DFT results

Calculations on C_i–S_Si in elemental silicon-I (charge +1, spin 1/2, about Cs symmetry, nucleus: S with 1 C at 1.74 Å and 2 Si at 2.26 Å, part of the defect, 1.74 Å from the atom with the most spin) with r²SCAN on HSE06 geometries yield a quadrupole coupling eQVzz/h of ³³S of 29.0 MHz and a net spin on the atom (in its Voronoi cell) of 0.008 electrons.
With PBEsol on HSE06 geometries, we obtain for a S_O center in indium gallium zinc oxide (space group P2/m, monoclinic) (Ga and Zn ordered in rows, charge +1, spin 1/2, on the O site with 2 Ga and 2 Zn at a mean 2.03 Å, about Cs symmetry, nucleus: S with 2 Ga at 2.25 Å and 2 Zn at 2.27 to 2.46 Å, part of the defect and with the most spin) (remark: this charge is never the stable one) a quadrupole coupling eQVzz/h of ³³S of -16.4 MHz and a net spin on the atom (in its Voronoi cell) of 0.419 electrons.